Calculated properties

r²SCAN+rVV10 predicts that monoclinic OsBiSe [P21/c] has a magnetic moment of 0.00 μB per atom. hybrid DFT (HSE06) gives PbBiO2I [P4/nmm] a magnetic moment of 0.00 μB per atom. r²SCAN+U gives Sr2CoO4 [P21] a magnetic moment of 0.00 μB per atom. r²SCAN+rVV10 gives tetragonal NaCsTe [P4/nmm] a magnetic moment of 0.00 μB per atom. DFT (r2SCAN) predicts that Li2CdPb [Fm-3m] has a magnetic moment of 0.00 μB per atom. r²SCAN+rVV10 gives orthorhombic SnCs2I3Br3 [Fmm2] a magnetic moment of 0.00 μB per atom. DFT (r2SCAN) predicts that MnCrF6 [I4/mmm] has a magnetic moment of 0.00 μB per atom. DFT-PBE gives monoclinic SrI2O6 [P21] a magnetic moment of 0.00 μB per atom.